initially clean Si(111)-(2×2) adatom–rest-atom surface after adsorption of 5.2 F atoms per nm², reaction HF(g) → F(surface) + 1/2 H2(g), 1.53 nm² cell / rev-vdW-DF2//r2SCAN+rVV10 (remark: r2SCAN+rVV10 missed its lab check on metals; a rebuilt layer, which a real surface needn't reach) / mean reaction energy (from zero up to this coverage): -1.81 eV
Ge(100) 2×1 with both atoms of every dimer bearing one H, and Br in place of 1.6 H per nm², reaction H(surface) + HBr(g) → Br(surface) + H2(g), 1.28 nm² cell / RPBE//r2SCAN+rVV10 (remark: r2SCAN+rVV10 missed its lab check on metals) / mean reaction energy (from zero up to this coverage): -0.72 eV / mean reaction energy (from 0.8 per nm² up to this coverage): -0.71 eV